Q: What does LDA give for Al substituting for Mn (site 2 of 2) in MnBi2S4 (P-1) (1 in 4) (remark: not the ground state; doubtful: the moment doesn't fit the electron count, so bands are partly filled on this k-mesh)?
A: The total spin moment m_s of the cell is 14.62 Bohr magnetons and the maximum site-projected spin moment is 4.612 Bohr magnetons.

Q: What does HSE06 give for a neutral Si vacancy (8-fold site) in TiCo6Si5 (P2/m) (48-atom cell) (remark: doubtful)?
A: The total spin moment m_s of the cell is 22.09 Bohr magnetons.

Task: estimate the PBEsol result for neutral F at an interstitial site (Fᵢ) in RbBeCl₃ (Cmc2₁, no. 36) (30 atoms/cell).
Answer: total spin moment m_s of the cell 1 Bohr magnetons and maximum site-projected spin moment 0.226 Bohr magnetons

Task: estimate the HSE06 result for the neutral Hf vacancy (Vac_Hf) (site 3 of 3) in Hf₃Zr₂VN₆ (P4mm, no. 99) (48 atoms/cell) (remark: not the ground state; doubtful).
Answer: total spin moment m_s of the cell 9.075 Bohr magnetons

Q: What does r2SCAN+rVV10 give for S replacing O (S_O) (site 4 of 4) in haradaite (SrVSi₂O₇) (substituted fraction x = 1/28)?
A: The total spin moment m_s of the cell is 4 Bohr magnetons and the maximum site-projected spin moment is 0.780 Bohr magnetons.

Task: estimate the PBEsol result for a neutral O vacancy (site 5 of 5) in TaVO5 (Pmc21) (28-atom cell).
Answer: total spin moment m_s of the cell 2 Bohr magnetons and maximum site-projected spin moment 0.657 Bohr magnetons

Q: What does r²SCAN give for the neutral Al vacancy (V_Al) in Y₂Sc₃AlN₆ (C2, no. 5) (48 atoms/cell) (remark: doubtful: the moment doesn't fit the electron count, so bands are partly filled on this k-mesh)?
A: The total spin moment m_s of the cell is 1.262 Bohr magnetons and the maximum site-projected spin moment is 0.337 Bohr magnetons.

Q: What does r²SCAN give for Cr substituting for Cd in Cu2CdSiS4 (Pmn21) (1 in 4)?
A: The total spin moment m_s of the cell is 4 Bohr magnetons and the maximum site-projected spin moment is 3.536 Bohr magnetons.

Task: estimate the PBEsol result for a neutral Cu-on-S antisite defect (Cu_S) in Cs₂Cu₂SSe (Amm2, no. 38) (36 atoms/cell).
Answer: total spin moment m_s of the cell 1 Bohr magnetons and maximum site-projected spin moment 0.105 Bohr magnetons

Task: estimate the mBEEF result for a neutral Al-on-As antisite defect (Al_As) (site 2 of 6) in InGaAl₄As₆ (P3m1, no. 156) (48 atoms/cell) (remark: doubtful).
Answer: total spin moment m_s of the cell 0.202 Bohr magnetons and maximum site-projected spin moment 0.018 Bohr magnetons

Q: What does optPBE-vdW give for a neutral Lu-on-Na antisite defect (Lu_Na) (site 1 of 2) in Na₃LuCl₆ (R-3, no. 148) (30 atoms/cell) (remark: doubtful: the moment doesn't fit the electron count, so bands are partly filled on this k-mesh)?
A: The total spin moment m_s of the cell is 1.875 Bohr magnetons and the maximum site-projected spin moment is 0.589 Bohr magnetons.

Q: What does r²SCAN give for As replacing S (As_S) in Rb₂Cu₂STe (Amm2, no. 38) (substituted fraction x = 1/6)?
A: The total spin moment m_s of the cell is 1 Bohr magnetons and the maximum site-projected spin moment is 0.266 Bohr magnetons.